DFT results

Calculations on perfluoropentacene (tetradecafluoropentacene) with r2SCAN+rVV10 yield an electrons per atom (filled shells, C 2p) of 2.2, a band centre from the valence band top (filled shells, C 2p) of -6.87 eV, an electrons per atom (filled shells, F 2p) of 5.0 and a band centre from the valence band top (filled shells, F 2p) of -7.57 eV.
With r2SCAN+rVV10, we obtain for C₁₂H₁₇ClFNO in P2₁ a mean Bader basin volume (C) of 9.0 Å³, a mean Bader basin volume (H) of 5.8 Å³, a mean Bader basin volume (O) of 16.6 Å³, a mean Bader basin volume (N) of 10.1 Å³, a mean Bader basin volume (Cl) of 34.3 Å³ and a mean Bader basin volume (F) of 15.6 Å³.
With r2SCAN, we obtain for Zn₂Ni₆Fe in P-62m a mean Bader basin volume (Fe) of 10.0 Å³, a mean Bader basin volume (Ni) of 11.5 Å³ and a mean Bader basin volume (Zn) of 11.0 Å³.
Calculations on VMn₃O₈ in Cmc2₁ with r2SCAN+U yield a largest spin moment within a sphere of 2.67 μB and a best other order less best altermagnet of -8.5 meV per magnetic atom.
With r2SCAN, we obtain for Zr₆C₅ in C2/m an elastic constant (C46) of 9.3 GPa.
Calculations on Rh₅Ca₂SiB₂ in P4/mbm with r2SCAN yield a field gradient Vzz (Ca) of 5.08 ×10²¹ V/m², a field gradient's asymmetry (Ca) of 0.59, a quadrupole coupling size (Ca) of 5.01 MHz, a highest NQR line (Ca) of 1.03 MHz, a field gradient Vzz (Si) of 4.31 ×10²¹ V/m² and a field gradient's asymmetry (Si) of 0.00.
Calculations on BiNb₆Sb in Pm-3 with r2SCAN yield a bulk modulus of 174 GPa.
Calculations on Pt₃BaGe₂ in C2/m with r2SCAN yield a mean Bader basin volume (Ba) of 25.3 Å³, a mean Bader basin volume (Pt) of 21.4 Å³ and a mean Bader basin volume (Ge) of 16.0 Å³.